Simulation summary

Task: estimate the DFT-PBEsol result for Ti2V10W3Ag5 [P4/mmm].
Answer: formation energy -0.02 eV per atom

Q: What does DFT (r2SCAN) give for the (001) surface of LuHf2Pt3Sn2Bi [C2221]?
A: The surface energy is 1.67 J/m².

Task: estimate the r2SCAN+rVV10 result for CsWS3 [C2/m].
Answer: density 4.76 g/cm³, energy above competing phases 121 meV/atom and cohesive energy 4.69 eV/atom

Q: What does hybrid DFT (HSE06) give for monoclinic CuZnSc2GaO6 [P2/m, #10]?
A: The calculated least direct gap is 3.13 eV.